DFT results

Formula & Space group & Case & Theory & Remark & Result \\
\hline
Ni-Sn compound Ni8Sn & I4/mmm, no. 139 & +3% (001) biaxial strain & PBEsol & - & lowest Γ-point phonon frequency excluding acoustic modes (imaginary reported as negative) 121.3 1/cm \\
AlIn4Sb3As2 & Imm2, no. 44 & - & r2SCAN & - & lowest Γ-point phonon frequency excluding acoustic modes (imaginary reported as negative) 39.97 1/cm \\
La3Zn2Ga & P4/mmm & +1.5% biaxial strain in the (100) plane, other dimensions held & PBEsol & - & lowest Γ-point phonon frequency excluding acoustic modes (imaginary reported as negative) 58.28 1/cm \\
PdAlSb (palladium aluminum antimonide) & F-43m, no. 216 & - & HSE06 & - & lowest Γ-point phonon frequency excluding acoustic modes (imaginary reported as negative) 163.5 1/cm \\
Cu-Al compound Cu2Al3 & P-3m1, no. 164 & -1% [11-20] uniaxial strain & EAM (force field) & - & lowest Γ-point phonon frequency excluding acoustic modes (imaginary reported as negative) 180.9 1/cm \\
CuCNTe & R3m, no. 160 & - & LDA & - & lowest Γ-point phonon frequency excluding acoustic modes (imaginary reported as negative) 116.1 1/cm \\
Hf3TiRh4P4 (hafnium titanium rhodium phosphide) & P-43m, no. 215 & - & PBEsol & - & lowest Γ-point phonon frequency excluding acoustic modes (imaginary reported as negative) 109.7 1/cm; birefringence n_∥ − n_⊥ relative to the optic axis 0.000 \\
Ga2Cu2Se3S & C2, no. 5 & at 2 gigapascals & r2SCAN & - & lowest Γ-point phonon frequency excluding acoustic modes (imaginary reported as negative) 65.23 1/cm \\
LuNbO4 (lutetium niobate) & P2/c, no. 13 & - & r²SCAN+D3(BJ)-ATM & - & lowest Γ-point phonon frequency excluding acoustic modes (imaginary reported as negative) 113.7 1/cm; average high-frequency dielectric constant 4.706; n_avg (long-wavelength limit, mean over directions) 2.169 \\
Ca4SeS5 & Cm & - & PBEsol & - & lowest Γ-point phonon frequency excluding acoustic modes (imaginary reported as negative) 62.13 1/cm; average high-frequency dielectric constant 8.657; n_avg (long-wavelength limit, mean over directions) 2.942 \\
MoW3S4Te4 & P3m1, no. 156 & -3% (0001) biaxial strain & r²SCAN+D3(BJ) & - & lowest Γ-point phonon frequency excluding acoustic modes (imaginary reported as negative) 16.28 1/cm \\
PbZr2AsTe2 & P-4m2, no. 115 & - & HSE06+D3(BJ) & - & lowest Γ-point phonon frequency excluding acoustic modes (imaginary reported as negative) 73.97 1/cm \\
Mg4STe3 & Cm, no. 8 & - & PET-OMat-S (machine-learned potential) & - & lowest Γ-point phonon frequency excluding acoustic modes (imaginary reported as negative) 40.16 1/cm \\
MgHgSn2P4 (magnesium mercury tin phosphide) & I-4, no. 82 & - & r2SCAN & - & lowest Γ-point phonon frequency excluding acoustic modes (imaginary reported as negative) 52.71 1/cm \\
SrBa5O2Se4 & C2/m, no. 12 & - & SevenNet-l3i5 (machine-learned potential) & - & lowest Γ-point phonon frequency excluding acoustic modes (imaginary reported as negative) 40.01 1/cm \\
Pt-Ag compound Pt5Ag3 & R-3m, no. 166 & - & EAM (force field) & - & lowest Γ-point phonon frequency excluding acoustic modes (imaginary reported as negative) 67.84 1/cm \\
NbIr3 & P63/mmc & - & PBEsol & - & lowest Γ-point phonon frequency excluding acoustic modes (imaginary reported as negative) 117.4 1/cm \\
MgZn2S3 (magnesium zinc sulfide) & P3m1, no. 156 & +1% biaxial strain in (0001), no Poisson relaxation & PBEsol & - & lowest Γ-point phonon frequency excluding acoustic modes (imaginary reported as negative) 61.00 1/cm \\
Sb3GaN2As2 & Amm2, no. 38 & - & PBEsol & - & lowest Γ-point phonon frequency excluding acoustic modes (imaginary reported as negative) -150.1 1/cm \\
MgB2SeS3 & Cm, no. 8 & +2.25% biaxial strain in (100), no Poisson relaxation & PBEsol & - & lowest Γ-point phonon frequency excluding acoustic modes (imaginary reported as negative) 75.38 1/cm \\
Re2GaC (rhenium gallium carbide) & R3m, no. 160 & - & r2SCAN & - & lowest Γ-point phonon frequency excluding acoustic modes (imaginary reported as negative) -55.68 1/cm \\
PbHgCu2S2Se2 & Fmm2, no. 42 & - & r2SCAN & metallic, and in good metals electrons carry most of the heat; the lattice part leaves out scattering by electrons, so may be too high & lowest Γ-point phonon frequency excluding acoustic modes (imaginary reported as negative) 39.83 1/cm; orientation-averaged phonon thermal conductivity at 300 K 1.643 W m⁻¹ K⁻¹; lattice thermal conductivity (κ_xx + κ_yy + κ_zz)/3 at 300 K with one isotope per element 1.649 W m⁻¹ K⁻¹ \\
Ni3Mg2Si Laves phase & - & - & HSE06 & - & lowest Γ-point phonon frequency excluding acoustic modes (imaginary reported as negative) 116.4 1/cm \\
La-Ga compound LaGa3 & Pmmn, no. 59 & - & HSE06 & - & lowest Γ-point phonon frequency excluding acoustic modes (imaginary reported as negative) 73.60 1/cm \\
V2TiSiC4 & P3m1, no. 156 & at the lattice parameters of TiMo2SiC4 & PBEsol & - & lowest Γ-point phonon frequency excluding acoustic modes (imaginary reported as negative) 124.9 1/cm \\
Lu2AsBi & R-3m, no. 166 & +2.4% (0001) biaxial strain & CHGNet 0.3.0 (machine-learned potential) & - & lowest Γ-point phonon frequency excluding acoustic modes (imaginary reported as negative) 49.53 1/cm \\
Ni-Al compound Ni2Al & Cmc2_1, no. 36 & - & PBEsol & - & lowest Γ-point phonon frequency excluding acoustic modes (imaginary reported as negative) 83.16 1/cm \\
AgLuSSe & R-3m, no. 166 & +3% biaxial strain in (11-20), no Poisson relaxation & PBEsol & - & lowest Γ-point phonon frequency excluding acoustic modes (imaginary reported as negative) 36.01 1/cm \\
Ti3MoN2 & Imm2 & - & PBEsol & - & lowest Γ-point phonon frequency excluding acoustic modes (imaginary reported as negative) 176.1 1/cm; electron-phonon coupling constant λ 0.567; average distance an electron travels between collisions at 300 K 2.483 nm \\
Co-Mo compound CoMo3 & Immm, no. 71 & +0.5% [001] uniaxial strain & r2SCAN & - & lowest Γ-point phonon frequency excluding acoustic modes (imaginary reported as negative) 154.4 1/cm \\
SnZr4C2Sb & P-6m2, no. 187 & - & PBEsol & - & lowest Γ-point phonon frequency excluding acoustic modes (imaginary reported as negative) 72.12 1/cm; basal-plane ρ_e-ph at 300 K 19.74 uOhm cm; phonon-limited resistivity along the c axis at 300 K 53.73 uOhm cm; electron-phonon coupling constant λ 0.469; average distance an electron travels between collisions at 300 K 5.959 nm \\
Ir2CoNi & C2/m & +1.5% uniaxial strain along [100], other dimensions held & r2SCAN & - & lowest Γ-point phonon frequency excluding acoustic modes (imaginary reported as negative) 106.7 1/cm \\